DFT results

| crystal | symmetry | case | functional | remark | workfunction [eV] | lab value |
|---|---|---|---|---|---|---|
| LaCu$_{2}$Si$_{2}$ | #139 | (100) face, t$_{film}$ = 8.2 Å | DFT-PBEsol | - | 3.9 | - |
| WMoO6 | Amm2 | sheet, 2 layers | DFT-r2SCAN | doubtful | 8.0 | - |
| Pt$_{3}$NiS$_{4}$ | #47 | (110) face, t$_{film}$ = 6.0 Å | DFT-PBE | - | 5.5 | - |
| Nb$_{2}$Cr$_{2}$CN | #99 | (110) face, t$_{film}$ = 6.4 Å | DFT-r2SCAN | doubtful | 4.0 | - |
| AgCu4Al5 | Cm | (010) surface, 6.1 Å film | DFT-PBEsol | - | 4.7 | - |
| B1 indium(III) nitride | - | (001) face, t$_{film}$ = 9.3 Å | DFT-r2SCAN | - | 4.3 | - |
| body-centered cubic vanadium | - | (110) face, t$_{film}$ = 10.5 Å | DFT-r2SCAN | - | 4.9 | V (Im-3m): work function 4.3 eV (bulk) |
| CoPdSi$_{2}$ | #4 | (001) face, t$_{film}$ = 9.2 Å | DFT-PBEsol | - | 4.8 | - |
| IrCoAl$_{2}$ | - | (110) slab, around 8 angstroms thick, outermost aluminum swapped out for germanium | DFT-PBE | - | 4.8 | - |
| NbIrSi | #62 | (100) face, t$_{film}$ = 9.6 Å | PW91 | - | 4.8 | - |
| Cr | Im-3m | (111) surface, 11.4 Å film | DFT-r2SCAN | - | 4.2 | Cr (Im-3m): work function 4.4 eV (photoelectric) |
| hexagonal close-packed rhenium | - | (11$\bar{2}$0) face, t$_{film}$ = 9.7 Å | DFT-PBEsol | - | 4.0 | work function 5.08 eV (single crystal, (11-20) face, clean surface, field emission) |
| CoPtPdNi | P4mm | (110) surface, 7.5 Å film | DFT-PBE | - | 4.7 | - |
| nickel monoboride | - | (001) slab, around 9 angstroms thick, outermost boron swapped out for carbon | DFT-PBEsol | - | 5.3 | - |
| CuSnO$_{2}$ | #99 | two-dimensional crystal, 1 layer thick | rev-vdW-DF2 | doubtful | 5.3 | - |
| V$_{4}$GaS$_{8}$ | #216 | (001) face, t$_{film}$ = 14.4 Å | DFT (LDA) | doubtful | 5.3 | - |
| AlB2-type vanadium diboride | - | (11$\bar{2}$0) face, t$_{film}$ = 4.5 Å | DFT (LDA) | - | 5.8 | VB2 (P6/mmm): work function 3.88 eV (probably effective work function, thermionic emission) |
| PdNiSi2 | Pmm2 | (110) surface, 11.4 Å film | DFT (LDA) | - | 5.0 | - |
| lanthanum tritelluride | - | substitutional Se on the Te site (4-fold site) in a sheet, on 1 of 24 sublattice sites | DFT-PBEsol | doubtful | 5.4 | - |
| ferrous sulfide | #129 | two-dimensional crystal, 2-layer | DFT (LDA) | doubtful | 5.1 | - |
| Ti$_{2}$BC | - | (100) slab, slab thickness of about 9 Å, indexed in the ordered cell, Ti atoms nearest the surface replaced with Zr | DFT-r2SCAN | - | 3.1 | - |
| ordered Ta$_{0.5}$Nb$_{0.5}$ | - | (100) slab, ≈10-Å-thick layer, film plane {100} in the underlying cubic frame, outermost Nb exchanged for Hf | DFT-r2SCAN | - | 3.6 | - |
| TiSnO4 | - | (010) film, about 10 Å thick ({110} on the underlying tetragonal axes), with S for the outermost O | RPBE+U | - | 5.7 | - |
| K$_{5}$Ca$_{2}$Bi$_{3}$ | #139 | (100) face, t$_{film}$ = 8.5 Å | DFT-PBE | - | 2.5 | - |
| PbBi | #123 | (110) face, t$_{film}$ = 7.5 Å | PW91 | - | 4.0 | - |
| Ir$_{2}$Cu | #140 | (101) face, t$_{film}$ = 5.3 Å | RPBE | - | 4.9 | - |
| Ru$_{2}$FePb | #225 | (110) face, t$_{film}$ = 4.4 Å | DFT-PBE | - | 4.4 | - |
| CoGa$_{2}$ | #123 | (001) face, t$_{film}$ = 5.7 Å | vdW-DF-cx | - | 4.3 | - |
| PdAuSn$_{2}$ | #164 | (10$\bar{1}$0) face, t$_{film}$ = 11.0 Å | DFT-PBE | - | 4.2 | - |
| TiMoAl4 | P2/m | (100) surface, 18.3 Å film | DFT-PBE | - | 4.1 | - |
| Ca$_{2}$GaSb | #38 | (010) face, t$_{film}$ = 6.9 Å | PBE+D4 | - | 3.2 | - |
| NiCoO$_{2}$ | #166 | (11$\bar{2}$0) face, t$_{film}$ = 8.3 Å | DFT-r2SCAN | - | 4.5 | - |